First-principles data

[r2SCAN] Mo6ZnSi (Pm-3): electronic density of states near the Fermi level (within about 0.2 eV) = 0.418 states/eV per atom
[HISS+SOC] Rb2SrIn (P4/mmm) (remark: doubtful): electronic density of states near the Fermi level (within about 0.2 eV) = 1.172 states/eV per atom, average electron speed at the Fermi level = 2.543 10⁵ m/s
[r2SCAN] Ti5Ru (Cmmm), +3% uniaxial deformation along [100], cell otherwise fixed: electronic density of states near the Fermi level (within about 0.2 eV) = 1.144 states/eV per atom, E(ε) − E(0) = 9.989 meV/atom, longitudinal stress in uniaxial tension (+) or compression (−) = 6.471 GPa
[r2SCAN] scandium monosilicide (ScSi) (Pnma): electronic density of states near the Fermi level (within about 0.2 eV) = 0.456 states/eV per atom, arithmetic mean of the Voigt and Reuss shear moduli = 79.69 GPa, isotropic Young's modulus in the Voigt–Reuss–Hill (VRH) scheme = 191.4 GPa, isotropic Poisson ratio (VRH) = 0.201, isotropic aggregate VP = 7.976 km/s, polycrystalline transverse sound velocity = 4.878 km/s
[HSE06] ZrTiCo2Cu2In2 (P-4m2), +1.6% biaxial strain in the (110) plane: electronic density of states near the Fermi level (within about 0.2 eV) = 0.690 states/eV per atom, E(ε) − E(0) = 3.333 meV/atom, average in-plane stress (tensile positive) = 2.278 GPa
[LDA] SnCd2SSe2 (P3m1): electronic density of states near the Fermi level (within about 0.2 eV) = 0.108 states/eV per atom
[AM05] Y2ScIn2 (Immm): electronic density of states near the Fermi level (within about 0.2 eV) = 1.127 states/eV per atom
[WC] HfCuAg3Zn (R3m): electronic density of states near the Fermi level (within about 0.2 eV) = 0.273 states/eV per atom
[r2SCAN] La4Ag3Zn (P4/mmm), under an applied pressure of 8 GPa: electronic density of states near the Fermi level (within about 0.2 eV) = 0.873 states/eV per atom
[rVV10] Mo3S2Se2Te2 (P3m1): electronic density of states near the Fermi level (within about 0.2 eV) = 0.465 states/eV per atom
[r2SCAN+rVV10] Ge2MnSe4 (R-3m), under an applied pressure of 2 GPa: electronic density of states near the Fermi level (within about 0.2 eV) = 0.380 states/eV per atom, spin polarization around the Fermi energy = 48.59 %, maximum site-projected spin moment = 3.921 μB
[PBEsol] CaCu4Sb2 (R-3m): electronic density of states near the Fermi level (within about 0.2 eV) = 0.278 states/eV per atom
[TPSS] NiAs-type ScTe (P63/mmc), -2% biaxial strain in the (11-20) plane: electronic density of states near the Fermi level (within about 0.2 eV) = 0.799 states/eV per atom
[r2SCAN] TiTa2Nb3 (P4/mmm), +3% uniaxial deformation along [110], cell otherwise fixed: electronic density of states near the Fermi level (within about 0.2 eV) = 1.665 states/eV per atom, E(ε) − E(0) = 9.714 meV/atom, longitudinal stress in uniaxial tension (+) or compression (−) = 5.821 GPa
[PBEsol+SOC] HfTaSi (P4/nmm): electronic density of states near the Fermi level (within about 0.2 eV) = 0.412 states/eV per atom
[HSE06+D3(BJ)] ordered Zr0.5Ti0.5Te2 (C2/m), uniaxially strained by +2.4% along [100]: electronic density of states near the Fermi level (within about 0.2 eV) = 0.223 states/eV per atom
[r2SCAN] BaBe2Sb2 (I4/mmm): electronic density of states near the Fermi level (within about 0.2 eV) = 0.043 states/eV per atom
[r2SCAN] Ag2HgGaF6 (C2/m): electronic density of states near the Fermi level (within about 0.2 eV) = 0.237 states/eV per atom
[r2SCAN] YPdZnGe2 (I-4m2): electronic density of states near the Fermi level (within about 0.2 eV) = 0.197 states/eV per atom, direction-averaged Drude plasma frequency = 4.334 eV, intraband plasma energy for polarisation parallel to the basal plane = 4.545 eV, Drude plasma energy ħω_p along the c axis = 3.878 eV, ⟨ρλ⟩ (orientational average) = 21.75 10⁻¹⁶ Ω m², basal-plane resistivity scaling figure of merit (ρ0λ) = 20.71 10⁻¹⁶ Ω m²
[LDA] Ni3Ga (I4/mmm): electronic density of states near the Fermi level (within about 0.2 eV) = 1.270 states/eV per atom, average electron speed at the Fermi level = 1.871 10⁵ m/s
[r2SCAN] CsKAsF6 (P3m1): electronic density of states near the Fermi level (within about 0.2 eV) = 0.492 states/eV per atom, arithmetic mean of the Voigt and Reuss shear moduli = 8.28 GPa, isotropic Young's modulus in the Voigt–Reuss–Hill (VRH) scheme = 20.55 GPa, elastic stiffness c11 = 42.74 GPa, elastic stiffness c12 = 18.41 GPa, elastic stiffness c13 = 8.89 GPa
[BEEF-vdW] SrCa3Ag (Pm-3m) (remark: doubtful): electronic density of states near the Fermi level (within about 0.2 eV) = 1.209 states/eV per atom
[r2SCAN] Sc3ZrCu2 (P4/mmm): electronic density of states near the Fermi level (within about 0.2 eV) = 0.824 states/eV per atom
[r2SCAN+rVV10] TiMo7 (P4/mmm): electronic density of states near the Fermi level (within about 0.2 eV) = 0.489 states/eV per atom